First-principles data

crystal, symmetry, case, method, remark, result, measured
amorphous indium gallium zinc oxide with an atomic ratio of In:Ga:Zn = 3:1:2, -, "O atom (bonded to 1 In, 1 Ga and 1 Zn; 2.55 Å from the defect) at an O vacancy (charge +2; the missing O was bonded to 3 In and 1 Zn; nearest metals In at 2.4 Å, In at 2.4 Å, In at 2.4 Å, Zn at 2.9 Å and In at 3.2 Å)", HSE06 on r2SCAN geometries, such values missed their lab check; a learned potential made the glass, quadrupole coupling C_Q of ¹⁷O 5.49 MHz, -
gas-phase CuCl(OH2) fragmentation yielding CuCl and H2O, -, -, r2SCAN-D4//ωB97X-D3(BJ), not checked against measurements, bond dissociation energy at 0 K 1.34 eV, -
the aqueous cleavage of the Si-C bond of Si(CH3)2(OH)-CH3 (a cluster model of a low-k organosilicate) by acid hydrolysis with H3O⁺, -, "3 further explicit waters, etchant at 1 mol/L, dissociative path", B3LYP-D4/C-PCM, "this method missed its lab check; probably too high, as the hydronium must stay beside the bond", Gibbs energy rise at 25 °C (between the two points that set ωB97M-V's barrier) 157.6 kJ/mol, -
N on O's site in amorphous In-Zn oxide (In:Zn = 1:1), -, "at an O site originally bonded to Zn at 1.95 Å, In at 2.05 Å, In at 2.11 Å", hybrid DFT (HSE06), "a learned potential made the glass; not checked against measurements, and a related check on crystals missed; a single hole may be bound too weakly; one site in one model", effective correlation energy U -0.58 eV, -
gaseous Ni(dmap), -, name: (1-dimethylamino-2-propoxo)nickel, binary-encounter-Bethe (BEB) theory on Hartree-Fock orbitals with an ωB97M-V threshold, not checked against measurements; Hartree-Fock's electronic state may differ from DFT's, "electron-impact ionization rate coefficient (Maxwellian electrons, kT = 2 eV) 1.1e-15 m³/s; electron-impact ionization rate coefficient (Maxwellian electrons, kT = 3 eV) 5.3e-15 m³/s; electron-impact ionization rate coefficient (Maxwellian electrons, kT = 5 eV) 2.6e-14 m³/s; electron-impact ionization rate coefficient (Maxwellian electrons, kT = 10 eV) 1.2e-13 m³/s", -
W5Si3, #140, "off-center C_W, 4b sublattice of W", DFT (r2SCAN), not checked against measurements; may not be converged with the cell's size, "formation energy relative to that of C's most stable site (extreme W-rich limit, where a native defect costs no energy) 1.12 eV; formation energy relative to that of C's most stable site (extreme Si-rich limit, where a native defect costs no energy) 0.00 eV; formation energy relative to that of C's most stable site (chemical potentials midway between their two extremes) 0.18 eV", -
elementary step CH3CH2CH2* → CH3CH2CH* + H* on the Al-terminated (110) surface of γ-TiAl, -, -, harmonic transition-state theory on r2SCAN+rVV10//rev-vdW-DF2, the same calculation in rev-vdW-DF2 missed its lab check on barriers; the slab's lower magnetic state isn't used, "log10 of the forward rate constant in s⁻¹ (200 °C) 6.9; log10 of the forward rate constant in s⁻¹ (300 °C) 7.9; log10 of the forward rate constant in s⁻¹ (400 °C) 8.5; log10 of the backward rate constant in s⁻¹ (300 °C, per site at unit coverages) 1.7", -
4H-SiC, P63mc, "Pd on Si's site, on the hexagonal site of Si, net spin 0 μB at charge +2 and 1 μB at charge +1", hybrid DFT (HSE06), such values missed their lab check, emission width at 0 K (electron capture at charge +2) 0.34 eV, -
amorphous SiO2 with 4.1 OH/nm², -, "inhibitor layer of hexafluoroacetylacetone (enol) (bound by Hhfac + OH* → C5HO2F6* + H2O), supercell area of 1.45 nm²", rev-vdW-DF2//r2SCAN+rVV10, r2SCAN+rVV10 missed its lab check on layers' densities and losses; one patch of a glass that a learned potential made; the full layer is unfavourable at 200 °C and 100 Pa; the slab has a lower form; this layer may not form, saturation coverage (until sites run out or further molecules gain over 0.5 eV less than the first) 2.8 molecules per nm², -
otherwise H-covered Ge(001)-2×1, -, "reaction H* + Cl* → HCl(g) (recombinative desorption) at the two atoms of one dimer (Ge-H and Sn-Cl), 2.56 nm² cell", HSE06-D3(BJ)//r2SCAN+rVV10 with a ωB97M-V cluster correction, r2SCAN+rVV10 missed its lab check on barriers, "activation barrier 1.95 eV; reverse barrier (from the adsorbed products) 0.20 eV; overall barrier (largest rise from any state to a later one, desorption included) 2.02 eV", -
PtSi, Pnma, "free-standing 0.46 nm diameter [010] nanowire, 4 atoms per repeat, as Pt2Si2", PBEsol on rescaled r2SCAN geometries, not checked against measurements; the relaxation wasn't fully converged, excess energy over the bulk crystal (0 K) 1.498 eV/atom; excess energy per nominal surface area (0 K) 1.85 J/m², -
beta-Si3N4, -, "nitrogen-site oxygen next to silicon-site magnesium, charge +1, spin 1, on the N site with 3 Si at a mean 1.74 Å, about C1 symmetry, nucleus: N with 2 Si at 1.74 Å and 1 Mg at 1.97 Å, with the most spin", hybrid DFT (HSE06), -, isotropic ¹⁴N hyperfine coupling a 11.9 MHz; axial ¹⁴N hyperfine coupling b (A∥ = a + 2b) 17.6 MHz; quadrupole coupling eQVzz/h of ¹⁴N 4.75 MHz; field-gradient asymmetry η 0.66; net spin on the atom (in its Voronoi cell) 0.731 electrons; net s spin on the atom (in its PAW sphere) 0.018 electrons, -
monoclinic HfO2, P21/c, "interstitial Au, net spin 1 μB at charge 0 and 0 μB at charge -1", hybrid DFT (HSE06), "one charge is never the lowest (negative U); one vibration describes it poorly; such barriers missed their lab check, and real ones can be far lower", classical capture barrier from the configuration-coordinate curves (electron capture at charge 0) 0.55 eV; Marcus capture barrier (electron capture at charge 0) 0.10 eV, -
"loss of one O atom from adsorbed RuO3 to the Ru(0001) surface, leaving RuO2* and O*, at a CO precoverage of 7.9 per nm²", -, A = 1.02 nm², optB88-vdW//rev-vdW-DF2, the same calculation in rev-vdW-DF2 missed its lab check on clean surfaces' barriers; the top lies below the separated reactants or products, "activation barrier from the adsorbed reactant -0.01 eV; reverse activation barrier from the separately adsorbed products 0.82 eV; energy of the transition state less that on the clean surface, both relative to the gas 0.76 eV", -
the reaction Al(acac)(CH3)2* → Al(CH3)2* + acac* on Mo(111), -, acac: acetylacetonate, harmonic transition-state theory on RPBE//rev-vdW-DF2, "the barrier may be far too high, as the path may not begin at the reactant's lowest pose", "log10 of the forward rate constant in s⁻¹ (200 °C) 8.7; log10 of the forward rate constant in s⁻¹ (300 °C) 9.5; log10 of the forward rate constant in s⁻¹ (400 °C) 10.0; log10 of the backward rate constant in s⁻¹ (300 °C, per site at unit coverages) 6.6; log10 of the reaction probability per collision from the gas (300 °C) -2.4", -
Ta, Im-3m, "(110) surface, unreconstructed", LDA on rescaled PBEsol geometries, not checked against measurements, surface energy 2.65 J/m², "Ta (bcc, Im-3m): mean surface energy 2.9 J/m² (value for 0 K)"
amorphous indium gallium zinc oxide with an atomic ratio of In:Ga:Zn = 1:4:1, -, "O atom (bonded to 2 Ga and 1 Zn; 3.34 Å from the defect) at interstitial H (charge +1; as a hydroxyl; nearest metals Ga at 2.5 Å, Zn at 2.5 Å, In at 3.0 Å, Ga at 3.4 Å and In at 3.4 Å)", HSE06 on r2SCAN geometries, "such values missed their lab check; a learned potential made the glass; the sign means little, as η is near 1", quadrupole coupling C_Q of ¹⁷O -4.57 MHz, -
low-density amorphous InGaZnO4 (5.24 g/cm³), -, "In atom (bonded to 5 O; to 6 O without the defect; 2.55 Å from the defect) at an O vacancy holding one H (charge -1; as H on metal; the missing O was bonded to 2 In, 1 Ga and 1 Zn; nearest metals Zn at 1.8 Å, Ga at 1.9 Å, In at 2.0 Å, In at 2.6 Å and In at 3.8 Å)", LAK on r2SCAN geometries, "such values missed their lab check, which had only other elements; a learned potential made the glass; it may ionize in a larger cell; metals trap two of the electrons, and in HSE06 such forms are almost never as stable as charge +1", quadrupole coupling C_Q of ¹¹⁵In -239 MHz, -
ZnO, -, "oxygen-site phosphorus, neutral defect, S = 1/2, concentration 1 × 10²⁰ cm⁻³, directionally averaged", HSE06 (partly with r2SCAN force constants) + T-matrix and Boltzmann transport, the same calculation in r2SCAN missed its lab check; leaves out scattering by the defect's spin or reorientation; the change in the bonds probably reaches beyond the atoms calculated, lattice thermal conductivity at 300 K (free paths limited by boundaries to 20 nm) 8.64 W/(m K); lattice thermal conductivity at 300 K (free paths limited by boundaries to 100 nm) 14.5 W/(m K); lattice thermal conductivity at 300 K (free paths limited by boundaries to 1000 nm) 21.2 W/(m K), -
"self-trapped hole center in a-In2O3 (peroxide configuration, q = +2)", -, "within a few Å of an O site at EV, initial d(O–In) = 2.06, 2.15, 2.17 Å", hybrid DFT (HSE06), "a learned potential made the glass; not checked against measurements, and a related check on crystals missed; a single hole may be bound too weakly; one site in one model", effective correlation energy U -0.64 eV, -
the reaction CO* → C* + O* on Pt(111), -, -, harmonic transition-state theory on r2SCAN+rVV10//rev-vdW-DF2, the same calculation in rev-vdW-DF2 missed its lab check on barriers, "log10 of the forward rate constant in s⁻¹ (200 °C) -24.9; log10 of the forward rate constant in s⁻¹ (300 °C) -18.4; log10 of the forward rate constant in s⁻¹ (400 °C) -13.8; log10 of the backward rate constant in s⁻¹ (300 °C, per site at unit coverages) -4.8; log10 of the reaction probability per collision from the gas (300 °C) -16.2", -
Al(CH3CH(CH2)CH3)F2 fragment on the aluminum/Ir-terminated IrAl(110) surface, -, -, detailed balance with unit sticking on r2SCAN+rVV10//rev-vdW-DF2, the same calculation in rev-vdW-DF2 missed its lab check on binding energies, log10 of the desorption rate constant in s⁻¹ (200 °C) -7.3; log10 of the desorption rate constant in s⁻¹ (300 °C) -2.8; log10 of the desorption rate constant in s⁻¹ (400 °C) 0.3, -
Cl2 on an unpassivated rutile TiO2(110) surface, -, "molecular adsorption, coverage 0.87 nm⁻²", r2SCAN+rVV10, -, shortest bond from adsorbate Cl to surface Ti 2.97 Å; largest change in Cl-Cl bond length on adsorption 0.000 Å, -
gaseous AlH3(NCMe), -, name: (acetonitrile)trihydridoaluminium, binary-encounter-Bethe (BEB) theory on Hartree-Fock orbitals with an ωB97M-V threshold, not checked against measurements, total electron-impact ionization cross section at 70 eV 10.5 Å²; total electron-impact ionization cross section at 100 eV 9.94 Å²; total electron-impact ionization cross section at 200 eV 7.60 Å²; total electron-impact ionization cross section at 500 eV 4.35 Å²; total electron-impact ionization cross section at 1000 eV 2.61 Å², -